{"formula": "Au6 In2 Sn1", "sg": "#12", "case": "119Sn Mössbauer spectrum", "xc": "r2SCAN", "Sn isomer shift relative to CaSnO₃ or SnO₂ [mm/s]": 2.25, "QS(Sn) [mm/s]": -1.58, "main component V_zz of the EFG tensor at Sn [×10²¹ V/m²]": 18.1, "asymmetry parameter η of the Sn EFG tensor": 0.58}
{"formula": "Fe1 La1 O6 Sn1 Sr1", "sg": "#7", "case": "119Sn Mössbauer spectrum", "xc": "r2SCAN", "Sn isomer shift relative to CaSnO₃ or SnO₂ [mm/s]": 0.17, "QS(Sn) [mm/s]": -0.08, "main component V_zz of the EFG tensor at Sn [×10²¹ V/m²]": 0.94, "asymmetry parameter η of the Sn EFG tensor": 0.68}
{"formula": "Ag1 Au2 Sn1 Te4", "sg": "#121", "case": "119Sn Mössbauer spectrum", "xc": "r2SCAN+rVV10", "Sn isomer shift relative to CaSnO₃ or SnO₂ [mm/s]": 2.14, "QS(Sn) [mm/s]": 0.00, "main component V_zz of the EFG tensor at Sn [×10²¹ V/m²]": -0.021, "asymmetry parameter η of the Sn EFG tensor": 0.00}
{"formula": "Pd1 Sn2 Zr6", "sg": "#189", "case": "119Sn Mössbauer spectrum", "xc": "r2SCAN", "Sn isomer shift relative to CaSnO₃ or SnO₂ [mm/s]": 1.71, "QS(Sn) [mm/s]": -1.14, "main component V_zz of the EFG tensor at Sn [×10²¹ V/m²]": 13.7, "asymmetry parameter η of the Sn EFG tensor": 0.00}
{"formula": "Al1 Mg2 Sn1", "sg": "#11", "case": "119Sn Mössbauer spectrum", "xc": "r2SCAN", "Sn isomer shift relative to CaSnO₃ or SnO₂ [mm/s]": 2.01, "QS(Sn) [mm/s]": -0.49, "main component V_zz of the EFG tensor at Sn [×10²¹ V/m²]": 5.28, "asymmetry parameter η of the Sn EFG tensor": 0.85}
{"formula": "Cs3MgSn2Cl9", "sg": "P-3m1", "case": "119Sn Mössbauer spectrum", "xc": "r2SCAN+rVV10", "Sn isomer shift relative to CaSnO₃ or SnO₂ [mm/s]": 4.30, "QS(Sn) [mm/s]": 0.03, "main component V_zz of the EFG tensor at Sn [×10²¹ V/m²]": -0.41, "asymmetry parameter η of the Sn EFG tensor": 0.00}
{"formula": "Ag2 Ba1 Ga1 Sn1", "sg": "#129", "case": "119Sn Mössbauer spectrum", "xc": "r2SCAN", "Sn isomer shift relative to CaSnO₃ or SnO₂ [mm/s]": 2.26, "QS(Sn) [mm/s]": 1.55, "main component V_zz of the EFG tensor at Sn [×10²¹ V/m²]": -18.7, "asymmetry parameter η of the Sn EFG tensor": 0.00}
{"formula": "SnMoF5", "sg": "C2/c", "case": "119Sn Mössbauer spectrum", "xc": "r2SCAN", "Sn isomer shift relative to CaSnO₃ or SnO₂ [mm/s]": 3.95, "QS(Sn) [mm/s]": 1.37, "main component V_zz of the EFG tensor at Sn [×10²¹ V/m²]": -15.6, "asymmetry parameter η of the Sn EFG tensor": 0.62}